formula	symmetry	case	method	remark	result
a 4-atom Cu cluster on bare GaN(10-10)	-	lowest form found, unreacted with the surface	rev-vdW-DF2	the same calculation in r2SCAN+rVV10 missed its lab check; the flat form isn't level	energy per atom to break the cluster up completely into isolated adatoms on the surface 0.56 eV; adatom detachment energy (one atom, final state an isolated adatom) 0.67 eV; energy per atom above the bulk-metal reference 0.84 eV; Eb = (E_slab + n E_atom − E_cluster/slab)/n 2.76 eV; fragmentation energy into adsorbed clusters of 2 and 2 atoms 0.68 eV
amorphous InGaZnO4 generated with a cooling rate of 270 K/ps	-	O atom (bonded to 2 In and 1 Zn at 1.91 to 2.10 Å), defect-free, quenched sample 3	LAK on r²SCAN geometries	such values missed their lab check; a learned potential made the glass	¹⁷O NMR quadrupolar coupling parameter C_Q 5.03 MHz
HfCl4 on Si(100)-(2×1) with each dimer atom capped by a single F	-	coverage 0.85 per nm², intact	r²SCAN+rVV10	at best metastable, as a reacted form is lower in r2SCAN+rVV10	surface distortion energy 0.13 eV; distortion energy of the adsorbate, E_dist,ads 0.11 eV; interaction energy between the distorted adsorbate and distorted surface -0.88 eV; nonlocal vdW term of the adsorption energy -0.46 eV; ZPE change on adsorption 0.02 eV; highest-frequency harmonic mode of the adsorbate 394 cm-1
α-quartz O2Si	#154	Si interstitial, charge +3, spin 1/2, about C1 symmetry, nucleus: Si with 4 O at 1.58 to 1.79 Å, part of the defect, 3.64 Å from the atom with the most spin	PBEsol on HSE06 geometries	this charge is never the stable one	Voronoi spin population of the atom 0.007 electrons
a-Al2O3 slab with 7.2 surface OH per nm²	-	reaction O-H* + MoCl5 → O-MoCl4* + HCl at a full inhibitor layer of pyrrole (bound by pyrrole + OH* → C4H4N* + H2O; 2.7 per nm²), less one molecule per cell,, 1.11 nm² cell	optB88-vdW//r²SCAN+rVV10	not checked against measurements; one patch of a glass that a learned potential made; the separated products may be too high; the slab has a lower form	overall reaction energy, separated reactants to separated products -1.08 eV
NH2N(ads) → NHN(ads) + H(ads) on the Mo(321) surface	-	-	r²SCAN+rVV10//rev-vdW-DF2	not checked against measurements	ΔE of reaction with adsorbates at infinite separation -0.58 eV
amorphous In-Ga oxide (In:Ga = 1:5)	-	O vacancy (charge +1; the missing O was bonded to 1 In and 3 Ga; nearest metals Ga at 1.9 Å, Ga at 2.2 Å, Ga at 2.3 Å, In at 2.5 Å and Ga at 3.4 Å)	HSE06 on r²SCAN geometries	not checked against measurements; a learned potential made the glass; this form is never the stable one in HSE06	standard deviation of the full EPR spectrum due to In, Ga and H hyperfine splittings 90.3 mT; RMS field spread σB of the whole In, Ga and H EPR hyperfine pattern about its center of gravity (largest single-nucleus contribution excluded) 18.3 mT; normalized participation ratio of the spin density (~180-atom cell) 0.034
near-interface oxygen vacancy in a-Al2O3/a-In3GaZn2O8	-	3.2 Å into the amorphous Al2O3 from interface 1, at a site bonded to 3 Al	hybrid DFT (HSE06)	one site in one model	net spin polarization N↑ − N↓ in charge state 0 0.00 μB; smallest Al-Al interatomic distance across the vacant site (charge state 0) 2.58 Å
In-Ga-Zn oxide (amorphous, 2:1:1 metal atomic ratio)	-	Ga atom (bonded to 5 O at 1.80 to 2.14 Å), defect-free, quenched sample 2	DFT (r2SCAN)	such values missed their lab check; a learned potential made the glass	C_Q (e²qQ/h) of ⁷¹Ga 16.2 MHz; electric-field-gradient (EFG) asymmetry η 0.46
gaseous GeMe3⁻	-	singlet, anion of: trimethylgermanium	ωB97X-D3(BJ)	-	Hirshfeld partial charge on germanium -0.15 e; Hirshfeld group charge of each methyl ligand -0.28 e
gaseous GaCl(PH3)	-	name: chloro(phosphine)gallium	binary-encounter-Bethe (BEB) theory on Hartree-Fock orbitals with an ωB97M-V threshold	not checked against measurements	electron-impact TICS at 70 eV 11.4 Å²; electron-impact TICS at 100 eV 10.7 Å²; electron-impact TICS at 200 eV 8.23 Å²; electron-impact TICS at 500 eV 4.82 Å²; electron-impact TICS at 1000 eV 2.96 Å²
COOH on Ir(111)	-	-	rev-vdW-DF2	-	net QTAIM charge on the adsorbate -0.24 e; ΔΦ (after minus before adsorption) at one adsorbate per 1.03 nm² -0.10 eV; harmonic ν_max of the adsorbate 3569 cm-1
bare Ru(0001) slab	-	methoxo(methyl)bis(methylcyclopentadienyl)hafnium adsorbed on a full inhibitor layer of trimethoxy(propyl)silane (bound by Si(nPr)(OMe)3 → SiC6H15O3* + ½ H2; 1.9 per nm²), less one molecule per cell,, 1.57 nm² cell	r²SCAN+rVV10	not checked against measurements	ΔE_ads for the molecularly adsorbed state (negative = stable) -1.73 eV
beta-N4Si3	#176	Sn on the Si site, net spin 1 μB at charge -1 and 0 μB at charge -2	hybrid DFT (HSE06)	one charge is never the lowest (negative U); it has rearranged away from the named sites; such energies were too low in their lab check	vertical excitation energy from the defect level to the CBM, initial charge state -2 3.71 eV; vertical emission energy for recombination of a valence band hole with the defect in charge state -2 2.06 eV
zinc-blende AlAs	F-43m	Ru on Al's site	DD-RSH-CAM	-	nearest-neighbour distance dNN of Ru (neighbour: As), charge -2 2.46 Å; off-centre displacement of the Ru atom at charge -2 0.01 Å
N vacancy near the interface of Si3N4 deposited on the polar faces of GaN	-	0.8 Å into the GaN from interface 2, the N face, (000-1), of GaN against Si3N4, total charge +2, reaction: H in the N vacancy → the vacancy + H on a nearby anion	HISS	one path at one site in one model; not checked against measurements	barrier for the forward reaction 2.13 eV; backward barrier 3.76 eV; energy of reaction (final minus initial state) -1.63 eV
clean InP(110) surface with an adsorbed Al_2 cluster	-	lowest form found, unreacted with the surface	r²SCAN+rVV10	this method missed its lab check; the flat form isn't level	energy per atom above the bulk-metal reference 1.04 eV; Eb = (E_slab + n E_atom − E_cluster/slab)/n 2.70 eV
gaseous Bi(OMe)⁻	-	anion of: methoxobismuth	ωB97M-V//ωB97X-D3(BJ)	-	multiplicity of the electronic ground state 2
B_ad on Cu(111)	-	-	optB88-vdW//rev-vdW-DF2	the same calculation in rev-vdW-DF2 missed its lab check	formation energy referenced to gas-phase BH3 and H2 1.01 eV
amorphous Ga-Zn mixed oxide with a molar Ga-to-Zn ratio of 1:1	-	Ga atom (bonded to 4 O; 3.41 Å from the defect) at an O vacancy holding two H (charge 0; as two H on metals; the missing O was bonded to 2 Ga and 2 Zn; nearest metals Ga at 1.9 Å, Zn at 2.3 Å, Zn at 2.7 Å, Zn at 3.0 Å and Ga at 3.0 Å)	LAK on r²SCAN geometries	such values missed their lab check; a learned potential made the glass	C_Q (e²qQ/h) of ⁷¹Ga 19.3 MHz
RhI2(ads) → RhI(ads) + I(ads) on the Rh(111) surface	-	-	RPBE//rev-vdW-DF2	the saddle has no imaginary mode on a rigid slab	transition-state energy relative to the adsorbed reactant 0.32 eV
NTi	#225	freestanding 0.64-nm-thick (100)-oriented thin film, 3 atomic layers, with 5.6 F atoms/nm² adsorbed in an ordered layer on the top face	RPBE on rescaled r²SCAN geometries	this method missed its lab check on elements' work functions	electron work function W, mean of the top and bottom sides 4.06 eV
bare amorphous HfO2 surface	-	etch step *Hf + *OH + HBr(g) → *Hf-Br + H2O(g) (HBr turning OH into H2O; once the site has reacted with 1 HBr), 1.19 nm² cell	r²SCAN+rVV10	one patch of a glass that a learned potential made	interatomic Hf-Br distance in the activated complex (bond made by the reaction) 3.12 Å; interatomic O-H distance in the activated complex (bond made by the reaction) 1.25 Å; interatomic Br-H distance in the activated complex (bond cleaved by the reaction) 1.65 Å; length of the shortest of 3 scissile O-Hf bonds in the transition-state geometry 2.26 Å; length of the longest of 3 scissile O-Hf bonds in the transition-state geometry 2.67 Å; lower bound on the imaginary frequency of the first-order saddle point 235 cm-1
SiO2/GaN stack with interfaces on the polar GaN faces	-	Si atom (bonded to 3 O at 1.64 to 1.65 Å and 1 Si at 2.42 Å; 1.4 Å from the defect's centre; 5.1 Å into the amorphous SiO2 from the interface at the Ga face (0001) of GaN) at an O vacancy (charge 0; 4.4 Å into the amorphous SiO2 from the interface at the Ga face (0001) of GaN) in a stack	r²SCAN ΔSCF on HSE06 geometries	atoms' shifts narrowly missed their lab check; one small model of the interface; the frozen core made Si's shifts 12% too large in test molecules	Si 2p CLS vs. the same atom with the defect absent -0.73 eV
the reaction Co(EtCp)* + O* → Co* + cyclo[C(CH2CH3)(O)CHCHCHCH]* on Co(0001)	-	-	RPBE//rev-vdW-DF2	a lower path, on which other bonds change too, may exist	activation energy relative to the separately adsorbed reactants 2.72 eV
gaseous ZnS	-	name: zinc monosulfide	CCSD(T)//ωB97X-D3(BJ)	-	adiabatic electron affinity (EA_a) 2.27 eV
the gas-phase dissociative ionization e⁻ + AcOMe → CH3OC(O)CH2⁺ (rearranged) + H + 2 e⁻	-	parent molecule: methyl acetate	ωB97M-V//ωB97X-D3(BJ)	-	thermochemical threshold at 0 K 12.57 eV
Kr–Bi pair (neutral atoms, isolated)	-	lowest electronic state found, relative to the separate atoms	scalar-relativistic LDA	not checked against measurements	pair potential V(r) at r = 0.35 Å 10171.0 eV; pair potential V(r) at r = 0.4 Å 7025.9 eV; pair potential V(r) at r = 0.45 Å 4945.9 eV; pair potential V(r) at r = 0.5 Å 3533.6 eV; pair potential V(r) at r = 0.6 Å 1932.4 eV; pair potential V(r) at r = 0.7 Å 1138.9 eV
SiH3Cl adsorbed on a free monolayer of MoS2	-	coverage 0.72 per nm², intact	r²SCAN+rVV10	-	net atoms-in-molecules (Bader) charge on the adsorbate 0.00 e; ΔE_vac on adsorption -0.05 eV
AlRu	#221	freestanding 1.12-nm-thick (111)-oriented thin film, 13 atomic layers, both faces Al-terminated, with 6.5 H atoms/nm² adsorbed in an ordered layer on the top face, 300 K, current along [10-1]	RPBE on rescaled r²SCAN geometries	not checked against measurements	ballistic conductance per unit width at E − EF = -0.2 eV 12.8 G₀/nm; ballistic conductance per unit width at E − EF = -0.1 eV 12.2 G₀/nm; ballistic conductance per unit width at E − EF = +0.1 eV 9.92 G₀/nm; ballistic conductance per unit width at E − EF = +0.2 eV 9.09 G₀/nm
gas-phase dissociative ionization e⁻ + Rh(MeCp)(C2H4) → Rh(MeCp)⁺ + C2H4 + 2 e⁻	-	-	B2GP-PLYP-D3(BJ)//ωB97X-D3(BJ)	not checked against measurements	thermochemical threshold at 0 K 8.43 eV
the reaction Al(CH3CH(CH2)CH3)2* → Al(CH3CH(CH2)CH3)* + CH3CH(CH2)CH3* on Al/Co-terminated CoAl(110)	-	-	r²SCAN+rVV10//rev-vdW-DF2	this method puts whole depositions too far uphill; the slab's lower magnetic state isn't used	ΔE of reaction with adsorbates at infinite separation -0.43 eV